* La<sub>3</sub>CSb (space group Pm-3m, #221): PET-MAD-S 1.6 (machine-learned potential) formation enthalpy -0.71 eV per atom
* PbZn<sub>3</sub>TeSe<sub>2</sub>S (space group Pm, #6): MACE-MPA-0 (machine-learned potential) formation enthalpy -0.54 eV per atom
* CuGaSiO₄ (space group #74): DFT-r2SCAN formation enthalpy -1.86 eV per atom
* NaKBr<sub>2</sub> (space group Fm-3m, #225): DFT (LDA) formation enthalpy -2.05 eV per atom
* MgCu<sub>2</sub>SiS<sub>4</sub> (space group I-42m, #121): r2SCAN+D3(BJ) formation enthalpy -0.91 eV per atom
* InAl<sub>3</sub>Sb<sub>2</sub>As<sub>2</sub> (space group Cm, #8): DFT-r2SCAN formation enthalpy -0.35 eV per atom
* Ti<sub>3</sub>Pt<sub>2</sub>Au (space group P4/mmm, #123): DFT-r2SCAN formation enthalpy -0.72 eV per atom
* Li<sub>3</sub>N (trilithium nitride) (space group Pm-3m, #221): SCAN (remark: doubtful: it includes the strain energy of another functional's geometry) formation enthalpy -0.43 eV per atom [lab value: Li3N (P6/mmm): formation enthalpy -164 kJ/mol]
* YZrZn<sub>6</sub> (space group P-6m2, #187): MACE-MPA-0 (machine-learned potential) formation enthalpy -0.30 eV per atom
* TiCu<sub>2</sub>Zn (space group F-43m, #216): DFT-HSE06 formation enthalpy -0.07 eV per atom
* BaSr2CdTe4 (space group P2/m): rSCAN (remark: doubtful: it includes the strain energy of another functional's geometry) formation enthalpy -1.54 eV per atom
* HgBe5S3Se3 (space group P3m1): DFT-r2SCAN formation enthalpy -0.85 eV per atom
* BiAlO<sub>2</sub>S (space group P4mm, #99): DFT (LDA) (remark: doubtful: it includes the strain energy of another functional's geometry) formation enthalpy -1.98 eV per atom
* Cd<sub>2</sub>Zn<sub>5</sub>Te<sub>7</sub> (space group R3m, #160): DFT (LDA) (remark: doubtful: it includes the strain energy of another functional's geometry) formation enthalpy -0.35 eV per atom
* CuZr<sub>2</sub>N (space group R3m, #160): DFT-r2SCAN formation enthalpy -0.90 eV per atom
* Ag2HgSnS2Se2 (space group Fmm2): SCAN (remark: doubtful: it includes the strain energy of another functional's geometry) formation enthalpy -0.25 eV per atom
* CaWSeO<sub>3</sub> (space group P1, #1): DFT-PBEsol formation enthalpy -2.08 eV per atom
* InAl2P3 (space group Cc): DFT (LDA) (remark: doubtful: it includes the strain energy of another functional's geometry) formation enthalpy -0.47 eV per atom
* Hf<sub>2</sub>VC<sub>2</sub> (space group R-3m, #166): DFT (LDA) formation enthalpy -0.63 eV per atom
* Al<sub>2</sub>ZnSnN<sub>4</sub> (space group Pm, #6): DFT-PBEsol formation enthalpy -0.69 eV per atom
* MgBeHg<sub>2</sub>S<sub>4</sub> (space group I-42m, #121): DFT-r2SCAN formation enthalpy -0.80 eV per atom
* Sn<sub>2</sub>SiN<sub>4</sub> (space group P2<sub>1</sub>/m, #11): DFT-PBEsol (remark: doubtful: two programs disagree under PBEsol) formation enthalpy -0.18 eV per atom
* LaScCu2O2Te2 (space group P4mm): WC (remark: doubtful: it includes the strain energy of another functional's geometry) formation enthalpy -1.78 eV per atom
* Mg<sub>3</sub>Hg<sub>2</sub>Se<sub>5</sub> (space group I-4m2, #119): PBEsol+D3 formation enthalpy -0.82 eV per atom
* Li<sub>2</sub>ZnSiS<sub>2</sub>Te<sub>2</sub> (space group C2, #5): vdW-DF-C09 formation enthalpy -0.81 eV per atom
* BaY3Pd (space group Pm-3m): DFT-PBEsol formation enthalpy -0.19 eV per atom
* ScMgPd<sub>6</sub> (space group P4/mmm, #123): DFT-r2SCAN formation enthalpy -0.67 eV per atom
* Ti4AgSiN2 (space group P-6m2): DFT-PBEsol formation enthalpy -1.21 eV per atom
* WPtS<sub>3</sub>Se (space group P3m1, #156): r2SCAN+SOC (remark: doubtful: it includes the strain energy of another functional's geometry) formation enthalpy -0.43 eV per atom
* GaInAsBi (space group P3m1): DFT-PBEsol formation enthalpy -0.05 eV per atom
* Hg<sub>3</sub>BeSeTe<sub>3</sub> (space group Pmm2, #25): r2SCAN+SOC formation enthalpy -0.28 eV per atom
* SnSe (stannous selenide) (space group P3m1, #156): mBEEF (remark: doubtful: it includes the strain energy of another functional's geometry) formation enthalpy -0.28 eV per atom [lab value: SnSe (Pnma): formation enthalpy -86.4 kJ/mol]